DFT results

Q: What does r²SCAN molecular dynamics give for one impact of a neutral 50 eV Ar atom on (100) surface of silicon, initially bare with p(2×2) buckled dimers, after addition of 13.5 fluorine atoms per square nanometer (angle of incidence 30° (normal = 0°), 1.53 Å from F 1.0 Å above the top and 1.74 Å from F 0.9 Å above the top, 0 K, depth below the topmost host atom, negative for positions above it) (remark: one trajectory, not a mean)?
A: The projectile KE after 453.1 fs is 0.66 eV.